crystal; symmetry; system; theory; result
YbNi2P2; I4/mmm, tetragonal; -; r²SCAN; "density 8.54 g/cm³; energy above competing phases -47 meV/atom; cohesive energy 4.66 eV/atom; states at Fermi level 0.54 per eV per atom"
LiScZrO4; Pmc2_1, orthorhombic; -; the RPA on formation and cohesion (on PBEsol's orbitals); cohesive energy by the RPA 6.32 eV per atom
KSrP; P4/nmm, tetragonal; -; GGA-PBE; "density 2.40 g/cm³; energy above competing phases 1 meV/atom; cohesive energy 2.71 eV/atom"
TiAuIn; P6_3/mmc, hexagonal; spin-unpolarized; r²SCAN; formation energy -0.3 eV per atom
Mg2PoTe; Pna21; -; HSE; calculated band gap 2.6 eV
FeCrO4; I-4, tetragonal; -; r2SCAN+U; net magnetic moment 0.7 μB per atom
LiZrAsS; P3m1; -; HSE; volume 21 Å³ per atom
CaBe(CO3)2; P-4, tetragonal; -; HSE; volume 14 Å³ per atom
PaO2F; Cmcm, orthorhombic; -; r2SCAN+rVV10; volume 15 Å³ per atom
Cs3Rb2Ca2Cl9; Cmc2_1, orthorhombic; spin-unpolarized; r2SCAN+rVV10; formation energy -2.5 eV per atom
BaBi2Ta2O9; I4/mmm, tetragonal; -; HSE; "calculated least direct gap 3.77 eV; density 9.20 g/cm³; energy above competing phases 36 meV/atom"
Mn2AsO6; P1; -; r2SCAN+U; formation energy -1.7 eV per atom
CaMn2N2; I4/mmm, tetragonal; -; r2SCAN+rVV10; "largest atomic moment 3.06 μB; magnetisation 0.00 T; lead of parallel spins over the best other order -439 meV per magnetic atom"
CoAlSi; I4/mmm, tetragonal; -; r²SCAN; formation energy -0.3 eV per atom
K2MnCl4; I4/mmm; -; r2SCAN+U; volume 28 Å³ per atom
RbAgTe; P4/nmm, tetragonal; -; HSEsol; net magnetic moment 0.0 μB per atom